{"compound": "bare Ru(0001)", "system": "reaction Al(iBu)3 → Al(iBu)2* + iBu* (Al(iBu)3 = triisobutylaluminium) at a full inhibitor layer of (dimethylamino)trimethylsilane (bound by SiMe3(NMe2) → SiC5H14N* + ½ H2; 1.9 per nm²), less one molecule per cell,, 1.57 nm² cell, gas at 10 Pa", "method": "transition-state theory on r²SCAN+rVV10", "remark": "not checked against measurements; from a constrained structure, not a true saddle; with estimated vibrations", "log10(r_net / s⁻¹) per site at 150 °C, competing reactions neglected": 4.3, "log10(r_net / s⁻¹) per site at 250 °C, competing reactions neglected": 4.2, "log10(r_net / s⁻¹) per site at 350 °C, competing reactions neglected": 4.1}
{"compound": "bare W(110)", "system": "reaction Mo(CO)6 → Mo(CO)5* + CO* at a full inhibitor layer of trimethoxy(phenyl)silane (bound by SiPh(OMe)3 → SiC9H13O3* + ½ H2; 1.3 per nm²), less one molecule per cell,, 1.48 nm² cell, gas at 10 Pa", "method": "transition-state theory on r²SCAN+rVV10", "remark": "not checked against measurements; an upper limit; with estimated vibrations", "log10(r_net / s⁻¹) per site at 150 °C, competing reactions neglected": 4.2, "log10(r_net / s⁻¹) per site at 250 °C, competing reactions neglected": 4.2, "log10(r_net / s⁻¹) per site at 350 °C, competing reactions neglected": 4.1}